Simulation summary

The (V_O–Nb_Zr) defect complex in monoclinic ZrO2 (charge -1, spin 1, on the O site with 4 Zr at a mean 2.21 Å, about C1 symmetry, nucleus: Zr with 7 O at 2.05 to 2.29 Å, 3.43 Å from the atom with the most spin) was studied in PBEsol on HSE06 geometries (remark: hardly checked against measurements for such a metal; the isotropic part lacks core polarization), where its ⁹¹Zr dipolar hyperfine term T (A∥ = a_iso + 2T) equals 0.26 MHz. The (Y_Zr–N_O) defect complex in HfZrO4 (Pc) (polar orthorhombic phase, Hf and Zr in alternate (001) planes, charge +1, spin 1/2, on the O site with 2 Hf and 1 Zr at a mean 2.11 Å, about C1 symmetry, nucleus: Zr with 7 O at 1.99 to 2.26 Å, 2.99 Å from the atom with the most spin) was studied in PBEsol on HSE06 geometries (remark: the isotropic part lacks core polarization), where its ⁹¹Zr dipolar hyperfine term T (A∥ = a_iso + 2T) equals -1.58 MHz.